Simulation summary

| Formula | Symmetry | Method | Hole mass (harmonic mean over directions) [m_e] |
|---|---|---|---|
| MgZn2S2Te | Imm2, #44 | BEEF-vdW | 0.628 |